DFT results

Cd solute at the (10-11)[1-210] symmetrical tilt grain boundary in hcp Ti, substituting for Ti 2.1 Å from the boundary plane, one solute atom per 0.78 nm²; r2SCAN meta-GGA (remark: this method missed its lab check); energy change on moving the solute from a substitutional site in bulk Ti to the segregation site -0.11 eV